Calculated properties

At the DFT (PBEsol) level, a chlorine-for-oxygen substitution (site 3 of 8) in Hf2O8TiV in Pm (substitution level 1/16) shows a net spin moment of the cell of 3 μB and a largest spin moment on one atom of 1.160 μB.
According to DFT (PBEsol), a neutral fluorine interstitial defect in Al2PbS4 in Cccm (28-site supercell) (remark: doubtful) has a net spin moment of the cell of 0.003 μB and a largest spin moment on one atom of 0.001 μB.
According to PW91, Ga substituting for Si (site 5 of 5) in SnGeSi14 in P-42m (1 in 28) (remark: doubtful) has a net spin moment of the cell of 0.072 μB and a largest spin moment on one atom of 0.011 μB.
According to PBE+D3(BJ), neutral gallium on the sulfur site (site 2 of 4) in Ga9In3S9SeTe2 in P31m (24-site supercell) (remark: doubtful: the moment doesn't fit the electron count, so bands are partly filled on this k-mesh) has a net spin moment of the cell of 0.874 μB and a largest spin moment on one atom of 0.093 μB.
According to DFT (PBEsol), Zr substituting for Nb in Li2NbBiO6 in R-3 (1 in 4) has a net spin moment of the cell of 0.960 μB and a largest spin moment on one atom of 0.056 μB.
At the DFT-LDA level, an arsenic-for-selenium substitution (next to 3 Ga) in Ga3InSe2Te2 in P3m1 (substitution level 1/8) (remark: doubtful) shows a net spin moment of the cell of 0.118 μB and a largest spin moment on one atom of 0.029 μB.
According to DFT (PBEsol), a neutral vacant aluminum site in wurtzite AlP (48-site supercell) (remark: doubtful: the moment doesn't fit the electron count, so bands are partly filled on this k-mesh) has a net spin moment of the cell of 2.447 μB and a largest spin moment on one atom of 0.242 μB.
According to DFT (PBEsol), a lead-for-sodium substitution in F2INaO2 in Cmcm (substitution level 1/4) (remark: doubtful) has a net spin moment of the cell of 0.334 μB and a largest spin moment on one atom of 0.070 μB.